Hf2Co [I4/mcm] by PET-OMat-S (machine-learned potential) (remark: without LO-TO splitting) → ω_max(Γ) 205 1/cm
tetragonal HfSe6SnSr2 [P4mm] by r2SCAN → crystallographic density Dx 5.352 g/cm3, average nearest-neighbor distance ⟨dNN⟩ 2.729 angstrom, lattice constant a 5.206 angstrom, unit cell dimension c 10.83 angstrom, ⟨dNN⟩ (Se site, 2-fold coordination) 2.657 angstrom
1T-VTe2 [P-3m1], -1.5% biaxial strain in the (0001) plane by LDA+SOC → magnetic moment 0.12 μB per atom
trigonal Cl4Sb4Se3Te [P3m1], under biaxial strain of -2.4% in the (0001) plane by HSE06+D3 → effective mass of electrons 0.24 m_e
hexagonal Co7Mn [P-6m2] by r2SCAN (remark: doubtful) → stiffness matrix element C13 105.9 GPa, stiffness matrix element C33 350.6 GPa
orthorhombic ordered Rb0.75K0.25Na0.5Li0.5Te [Fmm2] by HSE06 → mean atomic volume 34.7 Å^3/atom
monoclinic ordered Ba0.5Sr0.5NiRh2In4 [P2/m] by r2SCAN → calculated Eg 0.00 eV
Y3Pd2In3 [P-62m], -2.4% biaxial strain in the (0001) plane by PET-MAD-S 1.6 (machine-learned potential) → mean atomic volume 23.0 Å^3/atom
monoclinic Br4Cs2F2Ti [C2/m] by PBEsol → formation energy per atom -2.25 eV/atom
monoclinic As3BiSe6 [P21/m], under biaxial strain of +1.5% in the (001) plane by evGW0@r2SCAN (remark: doubtful: the step to a band edge, which was taken from another method's bands, may not hold here) → calculated Eg 0.96 eV
ordered GeS1.5Te0.5, freestanding sheet, both in-plane lattice constants changed by +1.6% by r2SCAN+rVV10 → electron work function 5.51 eV
monoclinic C4H4N8O2 [P21/c] by r2SCAN+D3(BJ) → shortest C–neighbor distance in the first coordination shell 1.074 angstrom, longest C bond length in the first coordination shell 1.417 angstrom
LiIn2BiSe2 [I-4m2] by PET-MAD-S 1.6 (machine-learned potential) → mean atomic volume 30.0 Å^3/atom
L1₂-ordered AgPt3, +2.25% strain along [111], no Poisson relaxation by PBEsol → electronic DOS in a window of about ±0.2 eV centered on the Fermi energy 0.944 states/eV per atom, mean Fermi speed 4.118 10⁵ m/s, energy difference ΔE with respect to the unstrained lattice 8.156 meV/atom, uniaxial normal stress (compression negative) 7.372 GPa
monoclinic B3GaN2Sb2 [Pm] by rev-vdW-DF2 → formation energy per atom 0.26 eV/atom
rhombohedral CaIn2 [R-3m] by PBEsol → electronic DOS in a window of about ±0.2 eV centered on the Fermi energy 0.439 states/eV per atom, mean Fermi speed 7.328 10⁵ m/s
triclinic Au2CdSeSiTe3 [P1] by vdW-DF-cx → effective mass of electrons 0.31 m_e
Zr2MoAu [P4/mmm] by r2SCAN → lattice constant a 3.411 angstrom, unit cell dimension c 6.607 angstrom, crystallographic density Dx 10.27 g/cm3, average nearest-neighbor distance ⟨dNN⟩ 2.896 angstrom
tetragonal AuBr2Cs [P4/nmm] by r2SCAN → lowest zone-centre optic mode frequency (negative when imaginary) -36.34 1/cm
gamma′-Co3Ta, under uniaxial strain of +3% in the [111] direction by PBEsol+DMFT → largest long-lived d-shell local moment in the paramagnetic state 0.235 μ_B, max. d-shell μ_inst 1.447 μ_B, quasiparticle mass enhancement 1.513
Cs4KCuO2Te [P4/mmm], on the lattice of Cs4KCuO2Se by SCAN+rVV10 → calculated direct gap Eg,dir 1.002 eV
Be2STe [Pmc21] by MACE-MPA-0 (machine-learned potential) → modulus of rigidity (Hill average) 43.18 GPa, aggregate Young's modulus Y (VRH) 108.4 GPa, Poisson's ratio νH in the Hill approximation 0.256, aggregate compressional wave velocity VP 5.817 km/s, polycrystalline shear wave velocity 3.334 km/s, Debye temperature from elastic wave velocities 413.3 K
monoclinic H10N2Si5Te2 [C2/c], external pressure of 6 GPa by HSE06 → calculated Eg 2.77 eV
monoclinic Cu2S5Sr2U [C2/m], +1.5% shear deformation between [001] and [010] by optPBE-vdW → magnetic moment 0.20 μB per atom